DFT results

Hf₃Zr₂CN₄ (space group R3m)
functional: PET-OMat-S (machine-learned potential)
formation energy: -1.68 eV/atom